First-principles data

LAK on r2SCAN geometries run on amorphous 1:2:1 indium-gallium-zinc oxide, Zn atom (neighbours O at 1.97, 1.99 and 2.08 Å; H at 1.60 Å; nearest metal Zn at 2.88 Å; 1.6 Å from the defect) at an O vacancy holding one H (charge -1; as H on metal; the missing O was bonded to 1 In and 2 Zn; nearest metals Zn at 1.7 Å, Zn at 1.9 Å, In at 2.3 Å, Ga at 3.3 Å and Ga at 3.7 Å) (remark: such values missed their lab check; a learned potential made the glass; metals trap two of the electrons, and in HSE06 such forms are almost never as stable as charge +1) finished: ⁶⁷Zn quadrupole coupling constant (C_Q) = -21.2 MHz, EFG asymmetry parameter η = 0.86
HISS run on alpha-Al2O3 (space group R-3c), Te on O's site, net spin 0 μB at charge +2 and 1 μB at charge +1 finished: generalized coordinate change ΔQ, charge states +2/+1 = 2.76 amu^½ Å, largest single-atom relaxation between charge states +2 and +1 = 0.25 Å
DD-PBE0 on HSE06 geometries run on 4H-SiC (space group P63mc), Cd on Si's site, 4H polytype, charge 0, spin 1, on the hexagonal site of Si, about Cs symmetry, nucleus: Cd with 4 C at 2.11 to 2.20 Å, part of the defect, 2.18 Å from the atom with the most spin (remark: the isotropic part lacks core polarization) finished: A_iso(¹¹¹Cd) = 263 MHz, b(¹¹¹Cd) [A∥ = a + 2b] = 40.2 MHz
PBEsol on r2SCAN geometries run on rhenium (space group P63/mmc), vacancy-assisted In migration, substitutional on the Re site, paired with V_Re (remark: the same calculation in r2SCAN missed its lab check on differences between solutes) finished: Q with thermal equilibrium vacancies = 4.95 eV, activation energy for diffusion with a frozen-in vacancy concentration = 1.46 eV